DFT results

We ran PBEsol on HSE06 geometries on a complex of a lithium-for-gallium substitution and a silicon-for-gallium substitution (Li_Ga–Si_Ga) in wurtzite gallium nitride [P63mc] (charge 0, spin 1/2, about Cs symmetry, nucleus: Ga with 4 N at 1.95 Å, 4.37 Å from the atom with the most spin, mean of 2 alike) (remark: the isotropic part lacks core polarization) and found that its A_iso(⁶⁹Ga) is -8.94 MHz and its dipolar hyperfine coupling T(⁶⁹Ga) (A∥ = A_iso + 2T) is 0.99 MHz.